Simulation summary

- ferroelectric orthorhombic HfO2, Re_{Hf}: r2SCAN Bader charge on Re for defect charge state q = -5 0.40 e
- 4H-SiC (P63mc), C on Si's site next to S on C's site, 4H polytype, charge +1, Cs symmetry, atom: the defect's C, with 3 C as neighbours: r2SCAN largest eigenvalue of the on-site force-constant matrix (all other atoms held fixed) 27.1 eV/Å², intermediate principal value of the onsite force-constant tensor Φii (all other atoms clamped) 25.8 eV/Å², minimum principal value of the onsite force-constant tensor Φii (all other atoms clamped) 9.94 eV/Å²